With PBE0-D3(BJ), we obtain for the gas-phase reaction Zn(tBu)2 → Zn(tBu) + tBu a length of the Zn-C bond to the dissociating ligand before dissociation of 1.967 Å, a total Wiberg-Mayer bond index to the leaving ligand of 0.50, a relaxed force constant of the cleaved bond, before cleavage of 196 N/m, a q_Bader(LG), reactant (LG = leaving group) of -0.39 e and an electronic bond dissociation energy without fragment relaxation of 270 kJ mol⁻¹.
Calculations on the gas-phase reaction Zn(iPr)Cl → ZnCl + iPr with PBE0-D3(BJ) yield a length of the Zn-C bond to the dissociating ligand before dissociation of 1.938 Å, a total Wiberg-Mayer bond index to the leaving ligand of 0.64, a relaxed force constant of the cleaved bond, before cleavage of 215 N/m, a q_Bader(LG), reactant (LG = leaving group) of -0.29 e and an electronic bond dissociation energy without fragment relaxation of 301 kJ mol⁻¹.
Calculations on the gas-phase reaction Zn(vinyl)Cl → ZnCl + vinyl with PBE0-D3(BJ) yield a length of the Zn-C bond to the dissociating ligand before dissociation of 1.896 Å, a total Wiberg-Mayer bond index to the leaving ligand of 0.62, a relaxed force constant of the cleaved bond, before cleavage of 257 N/m, a q_Bader(LG), reactant (LG = leaving group) of -0.35 e and an electronic bond dissociation energy without fragment relaxation of 360 kJ mol⁻¹.
With PBE0-D3(BJ), we obtain for the gas-phase reaction ZnMe(tBu) → ZnMe + tBu a length of the Zn-C bond to the dissociating ligand before dissociation of 1.963 Å, a total Wiberg-Mayer bond index to the leaving ligand of 0.50, a relaxed force constant of the cleaved bond, before cleavage of 202 N/m, a q_Bader(LG), reactant (LG = leaving group) of -0.40 e and an electronic bond dissociation energy without fragment relaxation of 284 kJ mol⁻¹.
With PBE0-D3(BJ), we obtain for the gas-phase reaction ZnEt → Zn + Et a length of the Zn-C bond to the dissociating ligand before dissociation of 2.043 Å, a total Wiberg-Mayer bond index to the leaving ligand of 0.61, a relaxed force constant of the cleaved bond, before cleavage of 106 N/m, a q_Bader(LG), reactant (LG = leaving group) of -0.28 e and an electronic bond dissociation energy without fragment relaxation of 81 kJ mol⁻¹.
With PBE0-D3(BJ), we obtain for the gas-phase reaction Zn(CH2SiMe3)Cl → ZnCl + CH2SiMe3 a length of the Zn-C bond to the dissociating ligand before dissociation of 1.908 Å, a total Wiberg-Mayer bond index to the leaving ligand of 0.62, a relaxed force constant of the cleaved bond, before cleavage of 237 N/m, a q_Bader(LG), reactant (LG = leaving group) of -0.31 e and an electronic bond dissociation energy without fragment relaxation of 349 kJ mol⁻¹.
Calculations on the gas-phase reaction ZnMe(CH2tBu) → ZnMe + CH2tBu with PBE0-D3(BJ) yield a length of the Zn-C bond to the dissociating ligand before dissociation of 1.941 Å, a total Wiberg-Mayer bond index to the leaving ligand of 0.54, a relaxed force constant of the cleaved bond, before cleavage of 218 N/m, a q_Bader(LG), reactant (LG = leaving group) of -0.40 e and an electronic bond dissociation energy without fragment relaxation of 331 kJ mol⁻¹.